Computed values

a-GaZnO (Ga:Zn = 2:1), Ga atom (bonded to 6 O at 1.93 to 2.17 Å), quenched sample no. 6, free of defects | r²SCAN with semicore states (remark: such values missed their lab check; a learned potential made the glass) | quadrupole coupling C_Q of ⁷¹Ga: 22.6 MHz
interstitial O in amorphous In-Ga-Zn oxide (In:Ga:Zn = 2:1:2), at a site where it rests at charge 0 as a peroxide ion, with O bonded to Ga at 1.97 Å, In at 2.24 Å, and O bonded to Zn at 1.98 Å, Zn at 2.00 Å, Zn at 2.43 Å, Fermi level at the conduction band minimum, against ½O2 | DD-PBE0 (remark: a learned potential made the glass; not checked against measurements, and a related check on crystals missed; a single hole may be bound too weakly; one site in one model; includes a lasting rearrangement of the glass) | formation energy (charge -1): 0.04 eV
(110)-oriented MgF2 surface, reaction Mg* + 2 F* + H(Me2amd)(g) → Mg vacancy + MgF(Me2amd)(g) + HF(g) (Me2amd = N,N'-dimethylacetamidinate) at a top Mg atom (originally bonded to 5 F), in-plane supercell area: 1.58 nm2 | ωB97M-V//r²SCAN+rVV10 (remark: r2SCAN+rVV10 missed its lab check on which materials etch) | overall reaction energy per atom removed: 5.90 eV
rock salt AlN with Ca on 8.33% of the cation sites and Sn on 8.33% of the cation sites, stress-free, one quasi-random Al40Ca4Sn4N48 cell | r²SCAN+rVV10 | volume per cation site: 18.13 Å³